Computed values

[HSE06] monoclinic InScSe3Zn (P2_1/m, No. 11): computed smallest valence-to-conduction band gap at the same k-point = 2.070 eV, direction-averaged hole mass m_h (harmonic mean) = 0.552 m_0
[HSE06] (100)-oriented tetragonal Ca4GeS5 surface (I4, No. 79), 4.4 Å film: computed smallest valence-to-conduction band gap at the same k-point = 2.018 eV
[HSE06] (11-20)-oriented hexagonal CScTeY surface (P6_3mc, No. 186), 5.5 Å film: computed smallest valence-to-conduction band gap at the same k-point = 1.053 eV
[HSE06] trigonal CuS2Y (P3m1, No. 156): computed smallest valence-to-conduction band gap at the same k-point = 3.165 eV
[SOGGA] hexagonal BeNaP (P6_3/mmc, No. 194): computed smallest valence-to-conduction band gap at the same k-point = 1.704 eV
[r2SCAN] (11-20)-oriented rhombohedral Al2In3N2P3 surface (R3m, No. 160), 5.7 Å film: computed smallest valence-to-conduction band gap at the same k-point = 1.056 eV
[HSE06] Cu2CdGeSe4 (Pmn21), (110) surface, 10.4 Å film: computed smallest valence-to-conduction band gap at the same k-point = 1.719 eV; vs observed: bulk Cu2CdGeSe4 (orthorhombic, Pmn21): band gap = 1.2 eV
[HSE06] (110)-oriented cubic F6Fr3Ir surface (Fm-3m, No. 225), 13.6 Å film (remark: doubtful: the cells may differ in a second way, such as a distortion that only some of them made, so their differences needn't come from the stated change): computed smallest valence-to-conduction band gap at the same k-point = 2.993 eV